Computed values

formula & space group & functional & result \\
\hline
MnSnBr4 & C2/m & r2SCAN+U+rVV10 & electron mass within layers 0.43 m_e; electron density of states mass 1.3 m_e; effective density of conduction states at 300 K 3.6e+19 per cm³; distance to the next conduction band of its spin 0.33 eV; hole mass 0.78 m_e; hole mass within layers 0.65 m_e \\
C8H4O4Zn & P21/c & r2SCAN+rVV10 & electron mass within layers 4.6 m_e; electron density of states mass 5.8 m_e; effective density of conduction states at 300 K 3.5e+20 per cm³; distance to the next conduction band 0.00 eV; hole mass 11 m_e; hole mass within layers 9.2 m_e \\
Cu3(SeO3)2Cl2 & C2/m & r2SCAN+rVV10 & electron mass within layers 1.2 m_e; electron density of states mass 2.7 m_e; effective density of conduction states at 300 K 1.1e+20 per cm³; distance to the next conduction band of its spin 0.02 eV; hole mass 4.2 m_e; hole mass within layers 5.1 m_e \\
Ca(BC4N4)2·3H2O & P-1 & r2SCAN+rVV10 & electron mass within layers 11 m_e; electron density of states mass 9.9 m_e; effective density of conduction states at 300 K 7.9e+20 per cm³; distance to the next conduction band 0.01 eV; hole mass within layers 41 m_e; hole density of states mass 17 m_e \\
ZnBrF & P21/c & r2SCAN+rVV10 & electron mass within layers 0.42 m_e; electron density of states mass 0.41 m_e; effective density of conduction states at 300 K 6.6e+18 per cm³; distance to the next conduction band 2.00 eV; hole mass 4.3 m_e; hole mass within layers 3.9 m_e \\
LiMnCl4 & P-1 & r2SCAN+U+rVV10 & electron mass within layers 2.5 m_e; electron density of states mass 5.2 m_e; effective density of conduction states at 300 K 3e+20 per cm³; distance to the next conduction band of its spin 2.44 eV; hole mass 3.6 m_e; hole mass within layers 3.6 m_e \\
C4H20MnN4O18V6 & P-1 & r2SCAN+U+rVV10 & electron mass within layers 2.1 m_e; electron density of states mass 2.6 m_e; effective density of conduction states at 300 K 1e+20 per cm³; distance to the next conduction band of its spin 0.01 eV; distance to the conduction bottom of the other spin 0.06 eV; hole mass 15 m_e \\
CuBrCl & Cm & r2SCAN+rVV10 & electron mass within layers 5.7 m_e; electron density of states mass 10 m_e; effective density of conduction states at 300 K 8e+20 per cm³; distance to the next conduction band of its spin 0.00 eV; hole mass 2.6 m_e; hole mass within layers 3.0 m_e \\
C4H12F10N2Th2 & P21/c & r2SCAN+rVV10 & electron mass within layers 17 m_e; electron density of states mass 19 m_e; effective density of conduction states at 300 K 2.1e+21 per cm³; distance to the next conduction band 0.00 eV; hole mass 5.3 m_e; hole mass within layers 12 m_e \\
KSnH3 & P21/m & DFT-r2SCAN & electron mass within layers 0.75 m_e; electron density of states mass 1.1 m_e; effective density of conduction states at 300 K 3e+19 per cm³; distance to the next conduction band 0.24 eV; hole mass 1.1 m_e; hole mass within layers 1.2 m_e \\
NpZrS4 & C2/m & r2SCAN+rVV10 & electron mass within layers 2.0 m_e; electron density of states mass 2.3 m_e; effective density of conduction states at 300 K 9e+19 per cm³; distance to the next conduction band of its spin 0.02 eV; hole mass 4.4 m_e; hole mass within layers 3.5 m_e \\
C4H16Cd2O15S & C2/c & r2SCAN+rVV10 & electron mass within layers 0.98 m_e; electron density of states mass 0.85 m_e; effective density of conduction states at 300 K 2e+19 per cm³; distance to the next conduction band 0.47 eV; hole mass 16 m_e; hole mass within layers 14 m_e \\
KH7C3O3 & C2/m & r2SCAN+rVV10 & electron mass within layers 0.68 m_e; electron density of states mass 1.2 m_e; effective density of conduction states at 300 K 3.4e+19 per cm³; distance to the next conduction band 0.70 eV; hole mass 2.4 m_e; hole mass within layers 1.7 m_e \\
Bi2MnCl8 & C2/m & r2SCAN+U+rVV10 & electron mass within layers 0.63 m_e; electron density of states mass 1.5 m_e; effective density of conduction states at 300 K 4.4e+19 per cm³; distance to the next conduction band of its spin 0.47 eV; distance to the conduction bottom of the other spin 0.03 eV; hole mass 8.9 m_e \\
C12H20CuN12Na2O18 & P-1 & r2SCAN+rVV10 & electron mass within layers 45 m_e; electron density of states mass 9.4 m_e; effective density of conduction states at 300 K 7.3e+20 per cm³; distance to the next conduction band of its spin 1.91 eV; distance to the conduction bottom of the other spin 1.92 eV; hole density of states mass 9.7 m_e \\
nickelous sulfate & P21/m & r2SCAN+U+rVV10 & electron mass within layers 9.3 m_e; electron density of states mass 15 m_e; effective density of conduction states at 300 K 1.4e+21 per cm³; distance to the next conduction band of its spin 0.03 eV; hole mass 4.5 m_e; hole mass within layers 3.9 m_e \\